| compound | case | method | result |
|---|---|---|---|
| isolated neutral Se–Zr diatomic system | energetically lowest electronic state obtained | scalar-relativistic r2SCAN | energy of the second-lowest electron configuration found relative to the lowest at r = 1.2 Å 0.14 eV; energy of the second-lowest electron configuration found relative to the lowest at r = 1.4 Å 0.45 eV; energy of the second-lowest electron configuration found relative to the lowest at r = 1.5 Å 0.57 eV; energy of the second-lowest electron configuration found relative to the lowest at r = 1.6 Å 0.40 eV; energy of the second-lowest electron configuration found relative to the lowest at r = 1.8 Å 0.38 eV; energy of the second-lowest electron configuration found relative to the lowest at r = 2 Å 0.53 eV |
| isolated neutral Be–Ca diatomic system | energetically lowest electronic state obtained | scalar-relativistic r2SCAN | energy of the second-lowest electron configuration found relative to the lowest at r = 0.45 Å 0.39 eV; energy of the second-lowest electron configuration found relative to the lowest at r = 0.6 Å 0.47 eV; energy of the second-lowest electron configuration found relative to the lowest at r = 1.2 Å 0.97 eV; energy of the second-lowest electron configuration found relative to the lowest at r = 1.3 Å 0.94 eV; energy of the second-lowest electron configuration found relative to the lowest at r = 1.4 Å 0.80 eV; energy of the second-lowest electron configuration found relative to the lowest at r = 1.5 Å 0.71 eV |
| isolated neutral Pd–Ag diatomic system | energetically lowest electronic state obtained | scalar-relativistic r2SCAN | energy of the second-lowest electron configuration found relative to the lowest at r = 0.35 Å 0.03 eV; energy of the second-lowest electron configuration found relative to the lowest at r = 0.45 Å 0.14 eV; energy of the second-lowest electron configuration found relative to the lowest at r = 0.5 Å 0.68 eV; energy of the second-lowest electron configuration found relative to the lowest at r = 0.8 Å 0.87 eV; energy of the second-lowest electron configuration found relative to the lowest at r = 0.9 Å 0.31 eV; energy of the second-lowest electron configuration found relative to the lowest at r = 1 Å 0.27 eV |
| an isolated pair of neutral O and Pd atoms | lowest electronic state found | scalar-relativistic r2SCAN | energy of the second-lowest electron configuration found relative to the lowest at r = 1.5 Å 0.16 eV; energy of the second-lowest electron configuration found relative to the lowest at r = 1.6 Å 0.15 eV |